First-principles data

4H-carborundum (space group P6_3mc, No. 186), interstitial molybdenum (Mo_i), 4H stacking, Q = +1 e, electron spin 1/2, defect symmetry ≈ C_3v
functional: r²SCAN on HSE06 geometries
net spin on all the C atoms: 0.28 electrons
net spin on all the Mo atoms: 0.58 electrons
net spin on all the Si atoms: 0.14 electrons